Relaxed structures from a DFT study of Cl on S's site next to N on S's site in MoS2 (P63/mmc); 2H polytype, at the measured lattice

They can include metastable forms, forms that only their symmetry keeps from distorting, and reference structures, such as a clean host or a free molecule. Many lattices were held, and may come from another functional. Learned potentials proposed many of the starting structures, and made any amorphous part.

A supercell with the defect (1 Cl, 24 Mo, 1 N and 46 S atoms, charge -1, net moment 1 μB), relaxed in r2SCAN:
72
Lattice="0 10.9777 0 9.507 -5.4889 0 -3.169 0 -12.324" pbc="T T T"
S 6.322 -1.831 -10.845
S 1.593 0.836 -10.792
S -1.601 0.912 -10.81
S 4.748 0.891 -10.843
S 0.013 3.645 -10.828
S 3.166 3.636 -10.812
S 6.336 3.664 -10.828
S -1.561 6.408 -10.821
S 1.639 6.44 -10.791
S 4.694 6.44 -10.792
S 0.057 9.169 -10.795
N 3.178 -1.828 -10.136
Mo 6.313 -3.654 -9.264
Mo 4.722 -0.945 -9.32
Mo -0.012 1.818 -9.262
Mo 3.165 1.801 -9.262
Mo 6.35 1.826 -9.278
Mo -1.572 4.572 -9.278
Mo 1.587 4.557 -9.259
Mo 4.744 4.561 -9.262
Mo 0.016 7.323 -9.256
Mo -1.595 10.063 -9.258
Mo 1.633 -0.969 -9.2
Mo 3.157 7.386 -9.194
S 6.316 -1.807 -7.733
S -1.607 0.92 -7.712
S 1.567 0.9 -7.703
S 4.769 0.869 -7.737
S -0.007 3.649 -7.71
S 3.169 3.632 -7.712
S 6.332 3.643 -7.711
S -1.578 6.398 -7.722
S 1.581 6.379 -7.694
S 4.742 6.388 -7.7
S -0.021 9.147 -7.691
Cl 3.074 -1.89 -7.311
S 6.337 -3.651 -4.624
S 1.581 -0.901 -4.608
S 4.756 -0.904 -4.616
S 7.925 -0.905 -4.626
S 0.001 1.839 -4.62
S 3.169 1.835 -4.619
S 6.339 1.837 -4.622
S 1.585 4.584 -4.62
S 4.755 4.584 -4.619
S 7.924 4.582 -4.62
S 0.004 7.328 -4.62
S 3.172 7.321 -4.607
Mo 7.923 -4.564 -3.066
Mo 3.173 -1.821 -3.06
Mo 6.341 -1.821 -3.07
Mo 1.584 0.927 -3.059
Mo 4.756 0.921 -3.064
Mo 7.925 0.921 -3.067
Mo -0.001 3.668 -3.066
Mo 3.171 3.667 -3.066
Mo 6.34 3.666 -3.067
Mo 1.586 6.412 -3.061
Mo 4.758 6.412 -3.059
Mo 0 9.155 -3.062
S 6.342 -3.644 -1.509
S 1.585 -0.907 -1.507
S 4.762 -0.909 -1.507
S 7.92 -0.908 -1.511
S -0.004 1.841 -1.51
S 3.172 1.838 -1.51
S 6.34 1.836 -1.513
S 1.584 4.581 -1.512
S 4.756 4.581 -1.512
S 7.921 4.583 -1.511
S -0.001 7.325 -1.509
S 3.173 7.327 -1.505

A supercell with the defect (1 Cl, 24 Mo, 1 N and 46 S atoms, charge -1, net moment 1 μB), relaxed in HSE06:
72
Lattice="0 10.9777 0 9.507 -5.4889 0 -3.169 0 -12.324" pbc="T T T"
S 6.341 -1.839 -10.839
S 1.596 0.839 -10.772
S -1.593 0.915 -10.796
S 4.749 0.916 -10.839
S 0.022 3.647 -10.813
S 3.17 3.644 -10.798
S 6.342 3.673 -10.812
S -1.554 6.414 -10.809
S 1.647 6.447 -10.772
S 4.697 6.443 -10.771
S 0.067 9.176 -10.773
N 3.189 -1.819 -10.127
Mo 4.726 -0.938 -9.351
Mo 6.321 -3.66 -9.263
Mo -0.008 1.821 -9.26
Mo 3.163 1.815 -9.262
Mo 6.358 1.834 -9.284
Mo -1.562 4.578 -9.284
Mo 1.594 4.562 -9.26
Mo 4.747 4.564 -9.261
Mo 0.019 7.326 -9.257
Mo -1.589 10.07 -9.259
Mo 1.643 -0.96 -9.19
Mo 3.166 7.393 -9.187
S 6.313 -1.797 -7.765
S 4.773 0.867 -7.767
S -1.601 0.922 -7.726
S 1.574 0.912 -7.715
S 3.172 3.639 -7.726
S 6.337 3.646 -7.73
S -0.003 3.656 -7.73
S -1.577 6.401 -7.744
S 1.583 6.382 -7.713
S 4.75 6.39 -7.714
S -0.019 9.151 -7.71
Cl 3.039 -1.908 -7.321
S 6.333 -3.656 -4.604
S 1.576 -0.905 -4.59
S 4.751 -0.909 -4.599
S 7.92 -0.91 -4.606
S -0.003 1.834 -4.601
S 3.165 1.831 -4.601
S 6.334 1.832 -4.603
S 1.581 4.579 -4.601
S 4.75 4.579 -4.601
S 7.919 4.577 -4.601
S -0.001 7.323 -4.601
S 3.168 7.316 -4.59
Mo 7.919 -4.569 -3.064
Mo 3.168 -1.826 -3.059
Mo 6.336 -1.826 -3.068
Mo 1.58 0.922 -3.058
Mo 4.751 0.917 -3.063
Mo 7.92 0.917 -3.065
Mo -0.004 3.663 -3.064
Mo 3.167 3.663 -3.064
Mo 6.335 3.661 -3.065
Mo 1.582 6.407 -3.059
Mo 4.754 6.407 -3.059
Mo -0.004 9.151 -3.06
S 6.338 -3.65 -1.524
S 1.581 -0.911 -1.522
S 4.756 -0.913 -1.524
S 7.916 -0.912 -1.526
S -0.008 1.836 -1.524
S 3.168 1.834 -1.525
S 6.335 1.831 -1.527
S 1.581 4.576 -1.526
S 4.752 4.576 -1.526
S 7.916 4.579 -1.525
S -0.005 7.321 -1.524
S 3.169 7.322 -1.52

A supercell with the defect (1 Cl, 24 Mo, 1 N and 46 S atoms, charge -1, net moment 1 μB), relaxed in PBEsol:
72
Lattice="0 10.9777 0 9.507 -5.4889 0 -3.169 0 -12.324" pbc="T T T"
S 6.309 -1.82 -10.83
S 1.588 0.833 -10.79
S -1.606 0.911 -10.808
S 4.751 0.87 -10.824
S 0.007 3.644 -10.827
S 3.166 3.63 -10.808
S 6.334 3.656 -10.825
S -1.564 6.403 -10.819
S 1.636 6.431 -10.789
S 4.692 6.434 -10.79
S 0.05 9.166 -10.795
N 3.17 -1.835 -10.132
Mo 6.309 -3.648 -9.266
Mo 4.714 -0.958 -9.287
Mo -0.015 1.818 -9.265
Mo 3.168 1.794 -9.261
Mo 6.349 1.82 -9.275
Mo -1.576 4.57 -9.274
Mo 1.583 4.553 -9.259
Mo 4.744 4.557 -9.263
Mo 0.015 7.32 -9.258
Mo -1.598 10.057 -9.26
Mo 1.631 -0.977 -9.205
Mo 3.152 7.385 -9.195
S 6.326 -1.813 -7.722
S -1.611 0.919 -7.719
S 1.563 0.896 -7.71
S 4.772 0.873 -7.73
S -0.009 3.645 -7.712
S 3.168 3.628 -7.718
S 6.331 3.641 -7.714
S -1.574 6.398 -7.722
S 1.578 6.376 -7.697
S 4.74 6.384 -7.704
S -0.022 9.142 -7.694
Cl 3.096 -1.883 -7.343
S 6.339 -3.647 -4.623
S 1.584 -0.9 -4.609
S 4.758 -0.901 -4.617
S 7.928 -0.901 -4.624
S 0.003 1.843 -4.617
S 3.171 1.839 -4.615
S 6.342 1.84 -4.618
S 1.586 4.589 -4.617
S 4.756 4.588 -4.615
S 7.926 4.584 -4.617
S 0.007 7.332 -4.619
S 3.173 7.327 -4.61
Mo 7.926 -4.56 -3.067
Mo 3.176 -1.818 -3.063
Mo 6.343 -1.818 -3.071
Mo 1.585 0.93 -3.06
Mo 4.758 0.924 -3.064
Mo 7.929 0.925 -3.067
Mo 0.001 3.672 -3.067
Mo 3.172 3.672 -3.066
Mo 6.342 3.67 -3.067
Mo 1.587 6.417 -3.062
Mo 4.759 6.417 -3.061
Mo 0.003 9.157 -3.062
S 6.344 -3.642 -1.514
S 1.587 -0.904 -1.512
S 4.763 -0.905 -1.512
S 7.924 -0.903 -1.515
S -0.002 1.846 -1.513
S 3.173 1.841 -1.514
S 6.342 1.839 -1.515
S 1.585 4.586 -1.514
S 4.758 4.586 -1.515
S 7.923 4.586 -1.514
S 0.002 7.329 -1.509
S 3.175 7.331 -1.508

A supercell with the defect (1 Cl, 24 Mo, 1 N and 46 S atoms, charge -1, net moment 1 μB), relaxed in RPBE:
72
Lattice="0 10.9777 0 9.507 -5.4889 0 -3.169 0 -12.324" pbc="T T T"
S 6.313 -1.824 -10.851
S 1.591 0.835 -10.808
S -1.603 0.911 -10.825
S 4.75 0.877 -10.846
S 0.009 3.645 -10.843
S 3.167 3.632 -10.825
S 6.335 3.659 -10.842
S -1.564 6.404 -10.835
S 1.636 6.434 -10.808
S 4.695 6.436 -10.809
S 0.052 9.166 -10.813
N 3.173 -1.833 -10.161
Mo 6.312 -3.649 -9.267
Mo 4.719 -0.952 -9.299
Mo -0.012 1.818 -9.266
Mo 3.168 1.796 -9.263
Mo 6.349 1.822 -9.277
Mo -1.574 4.57 -9.276
Mo 1.584 4.555 -9.26
Mo 4.745 4.559 -9.264
Mo 0.015 7.321 -9.259
Mo -1.596 10.058 -9.261
Mo 1.63 -0.974 -9.208
Mo 3.153 7.383 -9.2
S 6.324 -1.812 -7.71
S -1.608 0.92 -7.703
S 1.565 0.897 -7.695
S 4.771 0.873 -7.717
S -0.008 3.647 -7.697
S 3.169 3.63 -7.703
S 6.332 3.643 -7.698
S -1.576 6.398 -7.708
S 1.579 6.378 -7.683
S 4.742 6.386 -7.69
S -0.022 9.143 -7.68
Cl 3.094 -1.882 -7.323
S 6.338 -3.648 -4.635
S 1.582 -0.9 -4.62
S 4.758 -0.902 -4.627
S 7.925 -0.904 -4.638
S 0.001 1.841 -4.631
S 3.17 1.837 -4.631
S 6.34 1.838 -4.633
S 1.585 4.586 -4.632
S 4.755 4.588 -4.63
S 7.925 4.584 -4.632
S 0.005 7.33 -4.633
S 3.173 7.324 -4.619
Mo 7.924 -4.561 -3.065
Mo 3.175 -1.819 -3.058
Mo 6.342 -1.819 -3.067
Mo 1.584 0.929 -3.058
Mo 4.757 0.923 -3.061
Mo 7.927 0.923 -3.065
Mo -0.001 3.671 -3.065
Mo 3.171 3.67 -3.065
Mo 6.341 3.669 -3.066
Mo 1.586 6.415 -3.06
Mo 4.759 6.415 -3.058
Mo 0 9.156 -3.061
S 6.343 -3.642 -1.492
S 1.585 -0.905 -1.494
S 4.763 -0.907 -1.49
S 7.921 -0.906 -1.494
S -0.003 1.844 -1.496
S 3.172 1.841 -1.497
S 6.341 1.838 -1.498
S 1.584 4.583 -1.498
S 4.757 4.583 -1.498
S 7.921 4.585 -1.497
S 0 7.327 -1.493
S 3.173 7.329 -1.49
